HSE06 run on Li2TiO3 (lithium metatitanate) (C2/c) finished: calculated bandgap energy = 4.14 eV
G0W0 with spin-orbit coupling run on beta-gallia finished: calculated bandgap energy = 4.93 eV; vs measured: band gap 4.9 eV (direct)
r²SCAN+rVV10 run on Mg6SeS5 (C2/m) finished: calculated bandgap energy = 3.20 eV
r²SCAN run on Nd5Ga3 (I4/mcm) (remark: 4f levels left out) finished: calculated bandgap energy = 0.00 eV
r²SCAN run on NbCuSi2 (P4/nmm) finished: calculated bandgap energy = 0.00 eV
HSE06 run on Ag16Sn7WTe16Se8 (Pm) finished: calculated bandgap energy = 0.48 eV
DD-r²SCANH with spin-orbit coupling run on RbAgO2 (Cmcm) finished: calculated bandgap energy = 3.84 eV
HSE06 run on KLiSi2O5 (P21) finished: calculated bandgap energy = 6.64 eV
HSEsol run on Be2Sn2AsP3 (C2) finished: calculated bandgap energy = 1.39 eV
HSE06 run on Cu2CdSiO4 (I-4) finished: calculated bandgap energy = 0.94 eV
HSE06 run on Cs2TiS3 (Cmcm) finished: calculated bandgap energy = 2.23 eV
r²SCAN+U run on NaFeTi3O8 (Cm) finished: calculated bandgap energy = 2.92 eV
HSE06 run on BiInO4 (Cmmm) finished: calculated bandgap energy = 0.70 eV
DD-r²SCANH with spin-orbit coupling run on In2ZrSe3 (P2_1/m) finished: calculated bandgap energy = 0.46 eV
HSE06 run on MgHf2O5 (Cmcm) finished: calculated bandgap energy = 6.44 eV
r²SCAN run on Gd3CdO (Pm-3m) finished: calculated bandgap energy = 0.00 eV